Simulation summary

Task: estimate the B2GP-PLYP-D3(BJ)//ωB97X-D3(BJ) result for the gas-phase dissociative electron attachment e⁻ + GeMe3(tBu) → GeMe2(tBu)⁻ + CH3 (remark: not checked against measurements).
Answer: 0 K thermochemical limit for the reaction 2.12 eV

Task: estimate the ωB97M-V//ωB97X-D3(BJ) result for the gas-phase dissociative electron attachment e⁻ + SnCl2(NMe2) → SnCl2⁻ + NMe2 (remark: not checked against measurements).
Answer: 0 K thermochemical limit for the reaction -0.57 eV

Q: What does B2GP-PLYP-D3(BJ)//ωB97X-D3(BJ) give for the gas-phase dissociative electron attachment e⁻ + disilazane → NSi2H6 + H⁻ (remark: not checked against measurements)?
A: The 0 K thermochemical limit for the reaction is 4.12 eV.

Task: estimate the CCSD(T)//ωB97X-D3(BJ) result for the gas-phase ion-pair dissociation e⁻ + CoHCl2 → CoCl2⁺ + H⁻ + e⁻ (remark: not checked against measurements; spin-contaminated).
Answer: 0 K thermochemical limit for the reaction 11.13 eV

Q: What does PBE0-D3(BJ)//ωB97X-D3(BJ) give for the gas-phase dissociative ionization e⁻ + InCl3(thf) → InCl3 + THF⁺ + 2 e⁻ (thf: tetrahydrofuran) (remark: not checked against measurements)?
A: The 0 K thermochemical limit for the reaction is 10.16 eV.

Q: What does PBE0-D3(BJ)//ωB97X-D3(BJ) give for the gas-phase dissociative electron attachment e⁻ + CoMe(CO) → Co(CO) + CH3⁻ (remark: not checked against measurements)?
A: The 0 K thermochemical limit for the reaction is 2.87 eV.

Q: What does B2GP-PLYP-D3(BJ)//ωB97X-D3(BJ) give for the gas-phase dissociative ionization e⁻ + Fe(CO)(NO)2 → Fe(CO)(NO)⁺ + NO + 2 e⁻ (remark: not checked against measurements; a ground state's spin is unsure)?
A: The 0 K thermochemical limit for the reaction is 8.92 eV.

Q: What does r2SCAN-D4//ωB97X-D3(BJ) give for the gas-phase ion-pair formation e⁻ + InF3(thf) → InF2(thf)⁺ + F⁻ + e⁻ (thf: tetrahydrofuran) (remark: not checked against measurements)?
A: The 0 K thermochemical limit for the reaction is 8.67 eV.